| crystal | space group | system | theory | remark | electron effective mass m* [m_e] |
|---|---|---|---|---|---|
| SnSi5N8 | R-3m | - | PBEsol | - | 0.39 |
| InAl3N4 | Cm | -3% [010] uniaxial strain | r²SCAN | - | 0.26 |
| Cd4HfSnO8 | P2/m | +1% biaxial strain in the (010) plane, other dimensions held | PBE | - | 0.17 |
| α-molybdenum ditelluride | - | pressure: 1 GPa | rev-vdW-DF2 | - | 0.47 |
| ilmenite-type ZnSnO3 | R-3 | +3% biaxial strain in the (0001) plane | GLLB-SC | - | 0.23 |
| V2O5 (vanadium pentoxide) | P-1 | +3% equibiaxial strain in (100), other strain components zero | PBE+D3(BJ) | doubtful | 3.26 |
| Sn4Se5S3 | Cm | -0.5% [100] uniaxial strain | r2SCAN+D3(BJ) | - | 0.35 |
| HfGe5N8 | I-4 | - | PBEsol | - | 0.22 |
| Al6As5Sb | P3m1 | biaxially strained by +0.5% in the (0001) plane | PBE | - | 0.10 |
| SnGe4SeTe4 | Cm | biaxially strained by -3% in the (100) plane | rVV10 | - | 0.18 |
| GaAlB2N4 | Cm | - | PBEsol | doubtful | 0.73 |
| ScInN2 | P4/mmm | - | rSCAN | - | 0.14 |
| Sb2SiO5 | Imm2 | - | PBE+D3(BJ) | - | 0.56 |
| monoclinic hafnium oxide | P21/c | biaxially strained by +1.2% in the (001) plane | PBEsol | - | 1.32 |
| W2Mo2S3Se5 | Pm | biaxially strained by -1.2% in the (001) plane | PBE+D3(BJ) | doubtful | 0.58 |
| In2GaAlO6 | Cm | - | PBEsol | - | 0.22 |